Computed values

We ran rev-vdW-DF2 on the reaction MoO2Br* → MoO2* + Br* on Si-terminated tetragonal MoSi2(112) (remark: this method puts whole depositions too far uphill; the surface itself rearranges) and found that its Δ_rE for separately adsorbed species is -0.18 eV.
When the gas-phase dissociation HfCl2(NH2)2 → HfCl(NH2)2 + Cl is calculated with ωB97M-V//ωB97X-D3(BJ) (remark: not checked against measurements), the D_0 is 5.41 eV.
We ran transition-state theory on r2SCAN+rVV10 on the ligand transfer F* + Zn(C2H5)2 → C2H5* + ZnF(C2H5), which hands C2H5 to a top Hf atom (originally bonded to 5 F and 1 O) on F-covered amorphous HfO2 (6.7 F atoms/nm²) (1.19 nm² supercell) (remark: this method missed its lab check on barriers; a higher saddle may lie on the way; one patch of a glass that a learned potential made; the barrier may be largely the molecule's release from another site; the products lie above the transition state; the surface is metastable, as it has a lower form) and found that its log10 of the surface reaction rate constant in s⁻¹ at 150 °C, from the adsorbed state is -1.3, its log10 of the surface reaction rate constant in s⁻¹ at 250 °C, from the adsorbed state is 1.2 and its log10 of the surface reaction rate constant in s⁻¹ at 350 °C, from the adsorbed state is 2.9.
When a rutile-based superlattice of TiO2 and ZrO2 layered parallel to the (100) plane (alternating slabs of 1 and 3 cation planes, no applied stress, P2, directions indexed on the ideal rutile cell) is calculated with PBEsol (remark: not checked against measurements; undoped rutile TiO2 comes out much too soft), the mean polar off-centring of titanium along the a axis is 0.000 angstrom, the mean polar off-centring of titanium along the b axis is 0.000 angstrom and the mean Ti polar displacement along the c axis is 0.293 angstrom.